Calculated properties

[DFT-PBE] TaSbO₅ (Cc): formation energy per atom = -2.07 eV atom⁻¹
[DFT-PBE] WReMoS3Se3, sheet: formation energy per atom = -0.56 eV atom⁻¹